Task: estimate the HISS result for a neutral Au vacancy in Au2 Pd9 Pt1 [#123] (24-site supercell).
Answer: DOS near E_F (about ±0.4 eV) 0.930 states/eV per atom

Q: What does DD-r²SCANH give for Bi1 Mg2 O6 Y1 [#146]?
A: The calculated gap between the highest occupied and lowest unoccupied levels is 4.321 eV.

Task: estimate the PBEsol result for Np1 O4 Se4 Th3 [#107].
Answer: formation enthalpy -2.75 eV per atom

Task: estimate the rev-vdW-DF2 result for Cd1 I6 Pb2 [#162].
Answer: formation enthalpy -0.89 eV per atom

Task: estimate the HSE06 result for a W substitutional on Cd in Cd1 Te1 (substitution level 1/16) (remark: doubtful: the k-mesh, or the interpolation on it, may be too coarse).
Answer: total magnetic moment per cell 2 μB and largest on-site spin moment 1.540 μB

Q: What does r²SCAN give for an Ag3 In1(100) slab [#59] (7.1-Å-thick slab)?
A: The average nearest-neighbor distance is 2.941 Å, the film thickness (nucleus to nucleus) is 5.077 Å and the smallest interatomic separation is 2.908 Å.

Q: What does r²SCAN give for H6 Li1 Na2 Rh1 [#225]?
A: The a is 7.187 Å.

Q: What does HSE06 give for an Al1 Cu5 Ni6(001) slab [#71] (10.7-Å-thick slab)?
A: The electron work function is 4.68 eV.

Q: What does MACE-MPA-0 (machine-learned potential) give for an Al3 Co1 Ni3(100) slab [#44] (4.0-Å-thick slab)?
A: The E_surf is 1.85 J m⁻².

Task: estimate the r²SCAN+D3(BJ)+SOC result for an Au substitutional on Cd in As4 Be1 Cd1 Si2 [#82] (substitution level 1/4).
Answer: substitutional energy 0.92 eV

Task: estimate the vdW-DF3-opt1 result for CsRbHg2 [P-1] (remark: doubtful: it includes the strain energy of another functional's geometry).
Answer: formation enthalpy -0.26 eV per atom

Q: What does PBEsol give for Lu5Sc3C6 [P1]?
A: The volume is 14.4 A^3/atom.